Computed values

GGA-PBEsol predicts that Ni₄SbPAs₂ in #25 (superlattice, 1/1 stacking) has a heat of formation of -0.33 eV/atom. AM05 gives WGeSi in #107 (remark: doubtful: it includes the strain energy of another functional's geometry) a heat of formation of -0.24 eV/atom. PET-MAD-S 1.6 (machine-learned potential) gives InAlGaN3 in Pmm2 (2 + 2 superlattice) a heat of formation of -0.78 eV/atom. GGA-PBEsol gives intermetallic Cu₂AgIn in #123 a heat of formation of 0.01 eV/atom. PET-MAD-S 1.6 (machine-learned potential) predicts that Ti2SiGe in Pmmm has a heat of formation of -0.51 eV/atom. r²SCAN predicts that MoWCSi in #156 has a heat of formation of -0.04 eV/atom. GGA-PBEsol gives Cd4Zn2Se3S3 in Pm (1 + 1 superlattice) a heat of formation of -0.61 eV/atom. PBE+D4 gives a two-dimensional structure of bismuth selenide a heat of formation of -0.29 eV/atom. PBE+D3(BJ) gives a two-dimensional structure of BiSbSTe₂ a heat of formation of -0.13 eV/atom. LDA predicts that ThCr2Si2-type Co₂SrP₂ in #139 (remark: doubtful: it includes the strain energy of another functional's geometry) has a heat of formation of -0.94 eV/atom. GGA-PBE predicts that cesium tin cadmium iodide (Cs₂SnCdI₆) in #83 has a heat of formation of -1.09 eV/atom. PBE+D3 predicts that In₆PNAs₄ in #25 (superlattice, 2/2 stacking) has a heat of formation of -0.14 eV/atom. rSCAN predicts that W₂Mo₂S₄Se₃Te in #6 (superlattice, 2/2 stacking) (remark: doubtful: it includes the strain energy of another functional's geometry) has a heat of formation of -0.74 eV/atom. GGA-PBE gives intermetallic CoTa₂ in #225 (remark: doubtful: it includes the strain energy of another functional's geometry) a heat of formation of 0.27 eV/atom. PET-MAD-S 1.6 (machine-learned potential) predicts that ScLiSeS in #187 (superlattice, 3/3 stacking) has a heat of formation of -1.75 eV/atom. LDA predicts that Na₄SiGeO₆ in #8 (superlattice, 1/1 stacking) has a heat of formation of -2.36 eV/atom. rSCAN gives PtSeTe in #156 (remark: doubtful: it includes the strain energy of another functional's geometry) a heat of formation of -0.39 eV/atom. SevenNet-l3i5 (machine-learned potential) predicts that strontium magnesium zinc fluoride (Sr₂MgZnF₈) in #123 (superlattice, 1/1 stacking) has a heat of formation of -3.30 eV/atom. PET-OMAD-S (machine-learned potential) gives intermetallic BaAl₂Ga₂ in #35 (superlattice, 2/2 stacking) a heat of formation of -0.35 eV/atom. LDA gives scandium tantalum niobium oxide (Sc₂TaNbO₈) in #3 (superlattice, 1/1 stacking) a heat of formation of -3.54 eV/atom. MACE-MPA-0 (machine-learned potential) gives cobalt copper phosphide (CoCuP₄) in #2 a heat of formation of -0.21 eV/atom. PET-OMAD-S (machine-learned potential) predicts that titanium zirconium germanide (TiZrGe) in #63 has a heat of formation of -0.73 eV/atom. GGA-PBE predicts that HgGeN₂ in #156 (remark: doubtful: it includes the strain energy of another functional's geometry) has a heat of formation of 0.67 eV/atom. MACE-MPA-0 (machine-learned potential) predicts that intermetallic Ti₂Sn in #194 has a heat of formation of -0.34 eV/atom.